r²SCAN gives monoclinic SnSi3CGe3 (space group No. 6) a density of electronic states g(E) within roughly 0.4 eV on either side of the Fermi level of 0.117 states/eV per atom and an ω_max(Γ) of the simulation cell of 611.5 cm⁻¹. HSE predicts that orthorhombic YCo4Sn (space group No. 65) has a density of electronic states g(E) within roughly 0.4 eV on either side of the Fermi level of 0.362 states/eV per atom, a near-EF spin polarization of -17.26 %, an ω_max(Γ) of the simulation cell of 288.6 cm⁻¹ and a maximum site-projected spin moment of 2.114 μB. optB88-vdW gives monoclinic Sc2InAl3As6 (space group No. 6) a density of electronic states g(E) within roughly 0.4 eV on either side of the Fermi level of 0.317 states/eV per atom. DFT-LDA predicts that monoclinic NiCu2Ag (space group No. 10) has a density of electronic states g(E) within roughly 0.4 eV on either side of the Fermi level of 0.636 states/eV per atom and a maximum site-projected spin moment of 0.000 μB. r2SCAN+SOC predicts that WTe3Se8 (space group R-3m) has a density of electronic states g(E) within roughly 0.4 eV on either side of the Fermi level of 0.349 states/eV per atom. r²SCAN gives tetragonal Co3CuAl2 (space group No. 99) a density of electronic states g(E) within roughly 0.4 eV on either side of the Fermi level of 0.613 states/eV per atom, a near-EF spin polarization of -25.98 % and a maximum site-projected spin moment of 1.754 μB. optB88-vdW predicts that orthorhombic Fe4SbAs (space group No. 74) has a density of electronic states g(E) within roughly 0.4 eV on either side of the Fermi level of 0.878 states/eV per atom, a near-EF spin polarization of -24.89 % and a maximum site-projected spin moment of 2.622 μB. r²SCAN gives orthorhombic BaZrAu2Ga2 (space group No. 38) a density of electronic states g(E) within roughly 0.4 eV on either side of the Fermi level of 0.379 states/eV per atom and an ω_max(Γ) of the simulation cell of 215.9 cm⁻¹. GGA-PBEsol gives ZrTa5C6 (space group P-3m1) a density of electronic states g(E) within roughly 0.4 eV on either side of the Fermi level of 0.297 states/eV per atom, a shear modulus (VRH average) of 217.1 GPa, a Hill-averaged Young's modulus of 532.8 GPa, an elastic stiffness constant C11 of 598.0 GPa, an elastic stiffness constant C12 of 167.1 GPa and an elastic stiffness constant C13 of 208.6 GPa. revTPSS gives In2Ge2ScGaTe6 (space group C2) a density of electronic states g(E) within roughly 0.4 eV on either side of the Fermi level of 0.310 states/eV per atom. HSE gives cubic CuHg3Al8 (space group No. 221) (remark: doubtful) a density of electronic states g(E) within roughly 0.4 eV on either side of the Fermi level of 0.216 states/eV per atom and an energy relative to the composition-weighted average of HgAl2 and CuAl2 in their Fm-3m forms of -6.142 meV per atom. r²SCAN gives orthorhombic AgNi5 (space group No. 65) a density of electronic states g(E) within roughly 0.4 eV on either side of the Fermi level of 1.160 states/eV per atom, a near-EF spin polarization of -74.63 % and a maximum site-projected spin moment of 0.787 μB. DFT-LDA gives Rh2Al3 (space group I4/mmm) a density of electronic states g(E) within roughly 0.4 eV on either side of the Fermi level of 0.470 states/eV per atom. r²SCAN gives tetragonal In5GaS8 (space group No. 82) (pressurized to 6 GPa) a density of electronic states g(E) within roughly 0.4 eV on either side of the Fermi level of 0.181 states/eV per atom. GAM predicts that tetragonal Ba2Sr2Cd4Si3Ge (space group No. 107) has a density of electronic states g(E) within roughly 0.4 eV on either side of the Fermi level of 0.224 states/eV per atom. optB88-vdW gives tetragonal Sr2Ir2InSi (space group No. 99) a density of electronic states g(E) within roughly 0.4 eV on either side of the Fermi level of 0.454 states/eV per atom.